crystal & space group & case & method & photon energy at which absorption reaches 1 per μm [eV] \\
\hline
H$_2$NaO$_4$V & Fdd2 & gap: HSE06, wavelength: 589, thickness: 500 & r²SCAN with independent particles and HSE06's gap, where absorption reaches 1 per μm & 5.26 \\
GeLi$_2$MgO$_4$ & Pmn2$_1$ & gap: HSE06, wavelength: 589, thickness: 500 & r²SCAN with independent particles and HSE06's gap, where absorption reaches 1 per μm & 5.88 \\